DFT results

Calculations on tetragonal Pd₂CuCd in P4/mmm, no. 123 with DFT-r2SCAN yield a G of 42 GPa and a Young's modulus of elasticity of 116 GPa.
Calculations on tetragonal CuGa₂AsSe₂ in I4̄m2, no. 119 with r2SCAN+rVV10 yield a G of 36 GPa and a Young's modulus of elasticity of 93 GPa.
Calculations on orthorhombic VW₂B₄ in Immm, no. 71 with DFT-r2SCAN yield a G of 220 GPa and a Young's modulus of elasticity of 538 GPa.
Calculations on MgCd2Te3 in Imm2 with DFT-r2SCAN yield a G of 14 GPa and a Young's modulus of elasticity of 37 GPa.
Calculations on orthorhombic Rb₂SeO₄ in Pnma, no. 62 with DFT-r2SCAN yield a G of 13 GPa and a Young's modulus of elasticity of 34 GPa.
With DFT-r2SCAN, we obtain for tetragonal Ti₄NbIn₃ in I4/mmm, no. 139 a G of 49 GPa and a Young's modulus of elasticity of 129 GPa.
With r2SCAN+rVV10, we obtain for orthorhombic La₃AgO in Cmcm, no. 63 a G of 19 GPa and a Young's modulus of elasticity of 53 GPa.
With r2SCAN+U, we obtain for orthorhombic MnFeGaO₄ in Imma, no. 74 a G of 71 GPa and a Young's modulus of elasticity of 190 GPa.
Calculations on orthorhombic CaCu₁₀Zn₂ in Fmmm, no. 69 with DFT-r2SCAN yield a G of 43 GPa and a Young's modulus of elasticity of 114 GPa.
Calculations on hexagonal Sr₂Pd₄Sn₃ in P6̄2m, no. 189 with DFT-r2SCAN yield a G of 16 GPa and a Young's modulus of elasticity of 45 GPa.
With DFT-r2SCAN, we obtain for ternary skutterudite Ge₃Ir₂Se₃ a G of 77 GPa and a Young's modulus of elasticity of 190 GPa.
With r2SCAN+rVV10, we obtain for tetragonal RbCaBrCl₂ in P4mm, no. 99 a G of 13 GPa and a Young's modulus of elasticity of 33 GPa.
With DFT-r2SCAN, we obtain for ErNiGa4 in Cmcm a G of 53 GPa and a Young's modulus of elasticity of 136 GPa.
With r2SCAN+rVV10, we obtain for monoclinic AgZnInS₃ in Cm, no. 8 a G of 19 GPa and a Young's modulus of elasticity of 53 GPa.
With DFT-r2SCAN, we obtain for tetragonal LiTi₄N₅ in I4/m, no. 87 a G of 201 GPa and a Young's modulus of elasticity of 481 GPa.
Calculations on triclinic Nd₄Ni₃MnO₁₂ in P1̄, no. 2 with r2SCAN+U yield a G of 83 GPa and a Young's modulus of elasticity of 214 GPa.